First-principles data

Within RPBE, W on the Al site at the (101)[010] symmetric tilt grain boundary in θ-CuAl2 (area per solute atom of 0.92 nm²) (remark: not checked against measurements; a lower structure of the clean boundary exists) is found to have a segregation energy from a substitutional site in bulk CuAl2 (negative if bound) (most stable site) of -0.19 eV.